Computed values

Within MACE-MPA-0 (machine-learned potential), monoclinic Zr$_{2}$CoNi in P2$_{1}$/m (biaxially strained by +1% in the (001) plane) (remark: without LO-TO splitting) is found to have a maximum zone-center phonon frequency (no LO-TO splitting) of 186 cm-1.
cubic IrPt$_{3}$ in Pm$\bar{3}$m was studied in DFT (PBEsol) (remark: doubtful), where its average Fermi velocity equals 3.588 10⁵ m/s.
Within PBEsol+DMFT, tetragonal V$_{2}$Tl in I4/mmm is found to have a largest long-lived d-shell local moment in the paramagnetic state of 0.273 μ_B, a maximum equal-time d-shell moment of 1.952 μ_B and an effective mass enhancement of 1.380.
rhombohedral ZnSnAs$_{2}$ in R3m was studied in DFT (PBEsol), where its lowest q = 0 optical phonon frequency ν$_{opt}$ (minus sign if imaginary) equals 44.51 cm-1.
orthorhombic MoTa$_{2}$NbC$_{4}$ in Pmmm was studied in DFT (r2SCAN), where its E$_{f}$ equals -0.52 eV atom⁻¹.
tetragonal AlBAs$_{2}$ in P$\bar{4}$m2 (-1.6% strain applied along the [001] axis) was studied in DFT (r2SCAN), where its cell volume per atom equals 18.0 Å³ per atom.
tetragonal AgHg$_{2}$BSe$_{4}$ in I$\bar{4}$ was studied in DFT (r2SCAN), where its unit cell dimension a equals 5.808 Å, its unit-cell parameter c equals 11.45 Å, its D$_{calc}$ equals 7.186 g/cm³, its average nearest-neighbor distance ⟨d$_{NN}$⟩ equals 2.303 Å, its shortest Hg–neighbor distance in the first coordination shell equals 2.675 Å and its first-shell Hg bond distance (max.) equals 2.732 Å.
Within MACE-MPA-0 (machine-learned potential), trigonal Sr$_{2}$LaFe$_{2}$RuO$_{9}$ in P$\bar{3}$m1 is found to have a cell volume per atom of 12.5 Å³ per atom.
Within HSE06+D3(BJ), rhombohedral MgSnS$_{3}$ in R$\bar{3}$ is found to have a computed E$_{gap}$ of 2.54 eV.
Ca2AuZn3 in R-3m was studied in DFT (r2SCAN), where its ρ(300 K) equals 15.5 μΩ·cm.
h-BN in P63/mmc (at 6 GPa) was studied in mBEEF, where its computed E$_{gap}$ equals 4.87 eV. When BN (hexagonal, P63/mmc) at ambient pressure is measured, the band gap is 6.4 eV (approximate).
Within DFT (PBEsol), cubic CsKRbIrH$_{6}$ in F$\bar{4}$3m (remark: doubtful) is found to have a m$_{h}$* (harmonic average over directions) of 9.230 m0.
orthorhombic Ru$_{2}$CuAl in Pmmm was studied in AM05, where its E$_{f}$ equals -0.03 eV atom⁻¹.
Within hybrid DFT (HSE06), monoclinic Cd$_{3}$ZnSe$_{3}$Te in Cm (+1.5% strain applied along the [100] axis) is found to have a unit cell dimension a of 16.31 Å, a b lattice parameter of 4.313 Å, a unit-cell parameter c of 7.533 Å, a D$_{calc}$ of 5.472 g/cm³, an average nearest-neighbor distance ⟨d$_{NN}$⟩ of 2.602 Å and a shortest Te–neighbor distance in the first coordination shell of 2.649 Å.
orthorhombic GaInAsSb in Pmm2 was studied in DFT (r2SCAN), where its E$_{f}$ equals -0.28 eV atom⁻¹.
Within DFT (r2SCAN), KSeO2H in P21/m (on the lattice of KSeO2F) is found to have a lowest q = 0 optical phonon frequency ν$_{opt}$ (minus sign if imaginary) of 57.04 cm-1.